{"formula": "Y₂SbTe₂S", "sg": "P-3m1", "xc": "LDA", "ΔEf [eV per atom]": -1.2}
{"formula": "GaBNP", "sg": "P3m1", "xc": "PBEsol", "ΔEf [eV per atom]": -0.5}
{"formula": "Li₂TaNbS₆", "sg": "R3", "xc": "SevenNet-0 (machine-learned potential)", "ΔEf [eV per atom]": -1.0}
{"formula": "Fe₂Tl", "sg": "Cmmm", "xc": "BLYP", "remark": "not the ground state; doubtful: it includes the strain energy of another functional's geometry", "ΔEf [eV per atom]": 0.7}
{"formula": "LiH₂AlCO₅", "sg": "Imma", "xc": "PBE+D3(BJ)", "ΔEf [eV per atom]": -1.9}
{"formula": "PdNiTe₂Se₂", "sg": "P2/m", "xc": "PET-OMat-S (machine-learned potential)", "ΔEf [eV per atom]": -0.3}
{"formula": "Na₂LiS₃", "sg": "Amm2", "xc": "PBEsol", "ΔEf [eV per atom]": -0.9}
{"formula": "VNbN₂", "sg": "P3m1", "xc": "PBE", "ΔEf [eV per atom]": -0.8}
{"formula": "NiSi2", "sg": "I4/mmm", "measured": "NiSi2 (CaF2 type, Fm-3m): formation enthalpy -20.7 kcal/mol", "xc": "MACE-MPA-0 (machine-learned potential)", "ΔEf [eV per atom]": 0.0}
{"formula": "InGa₅As₃Bi₃", "sg": "P3m1", "xc": "PBE", "remark": "doubtful: it includes the strain energy of another functional's geometry", "ΔEf [eV per atom]": -0.1}
{"formula": "Al₂InGaO₆", "sg": "P-3m1", "xc": "SevenNet-l3i5 (machine-learned potential)", "ΔEf [eV per atom]": -2.3}
{"formula": "Al₂B₂N₃Sb", "sg": "P-6m2", "xc": "LDA", "remark": "doubtful: it includes the strain energy of another functional's geometry", "ΔEf [eV per atom]": 2.0}